With DFT (PBEsol), we obtain for FeNi<sub>7</sub>B<sub>4</sub> (Cmm2) ([001]–[010] shear strain: +3%) a net moment of 0.15 μB per atom.

With r2SCAN meta-GGA, we obtain for Fe<sub>2</sub>Si (P-3m1) ((0001) in-plane biaxial strain of +0.5%) (remark: doubtful) a net moment of 0.67 μB per atom.

With PBE+U, we obtain for Mn<sub>2</sub>Cu<sub>3</sub>CoO<sub>6</sub> (C2/m) a net moment of 0.83 μB per atom.

With r2SCAN meta-GGA, we obtain for CrSn3 (I4/mmm) a net moment of 1.05 μB per atom.

With LDA (VWN), we obtain for Fe<sub>5</sub>CoAl<sub>2</sub> (Pbam) (lattice parameters set to Fe<sub>5</sub>CoGa<sub>2</sub> values) a net moment of 1.60 μB per atom.

Calculations on MgGd3O (R-3m) with SCAN+rVV10 yield a net moment of 0.00 μB per atom.

With WC, we obtain for U<sub>2</sub>NiZnSn<sub>2</sub> (P-6m2) ((0001) in-plane biaxial strain of +3%) a net moment of 0.89 μB per atom.

Calculations on PuSe<sub>2</sub> (P4/nmm) ((001) in-plane biaxial strain of +0.5%) with r2SCAN meta-GGA yield a net moment of 1.64 μB per atom.

Calculations on HfFe4Cu (F-43m) with DFT-LDA yield a net moment of 0.85 μB per atom.

Calculations on Ni3AlAg2Cu9 (Cm) with DFT (PBEsol) yield a net moment of 0.01 μB per atom.

Calculations on PtNO<sub>2</sub>F<sub>6</sub> (Cmmm) with MN15-L yield a net moment of 0.10 μB per atom.

With r2SCAN meta-GGA, we obtain for Ir<sub>3</sub>Fe (Cmcm) ((001) in-plane biaxial strain of +2%) a net moment of 0.00 μB per atom.

With DFT (PBEsol), we obtain for Ti4Mn3Pd (P4/mmm) a net moment of 0.05 μB per atom.

Calculations on Co<sub>2</sub>Pt<sub>2</sub>Ni<sub>3</sub> (C2/m) (+1.6% axial strain in the [010] direction) with DFT-LDA yield a net moment of 0.87 μB per atom.

Calculations on Li5CoSeO2 (P4/mmm) with AM05+U+SOC yield a net moment of 0.22 μB per atom.

Calculations on Fe2CoNi (P4/mmm) (-1.5% biaxial strain in the (110) plane) with DFT (PBEsol) yield a net moment of 1.91 μB per atom.

With MGGAC, we obtain for Ni7Pd2 (P-62m) a net moment of 0.66 μB per atom.

With DFT-LDA, we obtain for TaCo<sub>4</sub>Cu (F-43m) (remark: doubtful) a net moment of 0.20 μB per atom.

With r2SCAN+rVV10, we obtain for Hf<sub>2</sub>VS<sub>6</sub> (R-3) a net moment of 0.11 μB per atom.

Calculations on PuSn3 (Pm-3m) with HSE06 hybrid DFT (remark: not the ground state) yield a net moment of 1.39 μB per atom.

Calculations on VOF<sub>2</sub> (Imm2) (AFM ↑↓↑↓) with DFT-LDA yield a net moment of 0.00 μB per atom.

Calculations on V<sub>2</sub>Ti<sub>2</sub>O<sub>7</sub> (C2/m) with HSE06 hybrid DFT yield a net moment of 0.36 μB per atom.

With LAK, we obtain for WCo<sub>2</sub>Rh (I4/mmm) (under an applied pressure of 5 GPa) a net moment of 0.00 μB per atom.

Calculations on FeNi<sub>2</sub>Al<sub>4</sub> (I4/mmm) with r2SCAN meta-GGA yield a net moment of 0.21 μB per atom.